* rhombohedral BaSrF₄ (R3̄m): LDA (remark: without LO-TO splitting) top zone-centre optical mode 321 cm^-1
* trigonal ZrPI (P3m1): LDA (remark: without LO-TO splitting) top zone-centre optical mode 325 cm^-1
* monoclinic Sn₂Si₃CGe₄ (Cm): PET-OMat-S (machine-learned potential) (remark: without LO-TO splitting) top zone-centre optical mode 666 cm^-1
* orthorhombic Nb₂WVO₈ (Cmm2): PBEsol (remark: not the ground state; without LO-TO splitting) top zone-centre optical mode 736 cm^-1
* trigonal In₂CS (P3m1): PBEsol (remark: without LO-TO splitting) top zone-centre optical mode 533 cm^-1
* AuCuSnBi (P3m1): PET-OMAD-S (machine-learned potential) (remark: without LO-TO splitting) top zone-centre optical mode 193 cm^-1
* monoclinic ScCu₃In₂O₆ (C2/m): PBEsol (remark: without LO-TO splitting) top zone-centre optical mode 665 cm^-1
* trigonal TaMoN₂ (P3̄m1): PET-OMat-S (machine-learned potential) (remark: without LO-TO splitting) top zone-centre optical mode 550 cm^-1
* TiNbN2 (P-6m2): PBEsol (remark: without LO-TO splitting) top zone-centre optical mode 637 cm^-1
* Ti2CoAuGe2 (Pmn21): PBEsol (remark: without LO-TO splitting) top zone-centre optical mode 295 cm^-1
* tetragonal BaCuRuAs₂ (I4̄m2): MACE-MPA-0 (machine-learned potential) (remark: without LO-TO splitting) top zone-centre optical mode 189 cm^-1
* tetragonal YScN₂ (P4/mmm): PET-OMat-S (machine-learned potential) (remark: without LO-TO splitting) top zone-centre optical mode 507 cm^-1
* orthorhombic CoPtNi (Imm2): SevenNet-l3i5 (machine-learned potential) (remark: without LO-TO splitting) top zone-centre optical mode 228 cm^-1
* monoclinic Hf₂CuAl₃ (Cm): MACE-MPA-0 (machine-learned potential) (remark: without LO-TO splitting) top zone-centre optical mode 398 cm^-1
* rhombohedral InCu₃O₂ (R3̄m): PBE (remark: without LO-TO splitting) top zone-centre optical mode 594 cm^-1
* TlSbPBr (R3m): PET-OMat-S (machine-learned potential) (remark: without LO-TO splitting) top zone-centre optical mode 289 cm^-1
* GaAlS3 (C2/m): PET-MAD-S 1.6 (machine-learned potential) (remark: without LO-TO splitting) top zone-centre optical mode 415 cm^-1
* monoclinic Cd₂Hg₃ZnTe₆ (Cm): Stillinger-Weber (force field) (remark: without LO-TO splitting) top zone-centre optical mode 251 cm^-1
* rhombohedral CaMgGe₂Si₂ (R3m): PBEsol (remark: without LO-TO splitting) top zone-centre optical mode 404 cm^-1
* monoclinic CuInF₄ (C2/m): PBE+U+D3(BJ) (remark: doubtful; without LO-TO splitting) top zone-centre optical mode 435 cm^-1
* ScGaO3 (C2/m): SevenNet-l3i5 (machine-learned potential) (remark: without LO-TO splitting) top zone-centre optical mode 692 cm^-1
* monoclinic FePtSi₂ (P2₁): PBEsol (remark: without LO-TO splitting) top zone-centre optical mode 387 cm^-1
* monoclinic YTaO₄ (P2₁): SevenNet-0 (machine-learned potential) (remark: without LO-TO splitting) top zone-centre optical mode 764 cm^-1 [measured: YTaO4 (M fergusonite (monoclinic)): highest zone-centre phonon = 825 cm⁻¹ (Raman-active modes only, Raman spectroscopy)]
* orthorhombic CdMnTe₂ (Pmn2₁): PET-OMat-S (machine-learned potential) (remark: not the ground state; without LO-TO splitting) top zone-centre optical mode 183 cm^-1
* monoclinic Sc₃Ga₂N₅ (C2/m): LDA (remark: without LO-TO splitting) top zone-centre optical mode 621 cm^-1
* orthorhombic TiVSi₄ (Amm2): PET-OMAD-S (machine-learned potential) (remark: without LO-TO splitting) top zone-centre optical mode 470 cm^-1
* trigonal Ge₂SbAuTe₅ (P3m1): SevenNet-0 (machine-learned potential) (remark: without LO-TO splitting) top zone-centre optical mode 162 cm^-1
* rhombohedral Al₂CO (R3m): SevenNet-l3i5 (machine-learned potential) (remark: without LO-TO splitting) top zone-centre optical mode 772 cm^-1
* monoclinic Ga₂AlP₂As (Cm): PBEsol (remark: without LO-TO splitting) top zone-centre optical mode 430 cm^-1
* tetragonal RuCuAl₄ (P4/mmm): PBEsol (remark: without LO-TO splitting) top zone-centre optical mode 316 cm^-1
* orthorhombic MoSiO₄ (Cmmm): PBEsol (remark: without LO-TO splitting) top zone-centre optical mode 878 cm^-1
* tetragonal MgTaNbO₆ (P4₂nm): PBE (remark: without LO-TO splitting) top zone-centre optical mode 843 cm^-1